compound	space group	system	theory	remark	a<sub>iso</sub>(²⁷Al) [MHz]	axial part b of the aluminum-27 hyperfine interaction (A∥ = A<sub>iso</sub> + 2b) [MHz]
theta-Al2O3	C2/m	vacancy of Al next to a vacancy of O, charge -2, spin 1/2, on the Al site with 4 O at a mean 1.77 Å and the O site with 3 Al at a mean 1.83 Å, about Cs symmetry, nucleus: Al with 6 O at 1.81 to 2.08 Å, part of the defect, 7.56 Å from the atom with the most spin	PBEsol on HSE06 geometries	the isotropic part lacks core polarization	0.83	0.05
aluminum nitride	-	C–C defect pair (C<sub>N</sub>–C<sub>N</sub>), charge +1, spin 1/2, about Cs symmetry, nucleus: Al with 3 N at 1.86 to 1.91 Å and 1 C at 2.16 Å, 2.16 Å from the atom with the most spin, mean of 2 alike	PBEsol on HSE06 geometries	this charge is never the stable one; the isotropic part lacks core polarization	71.1	8.51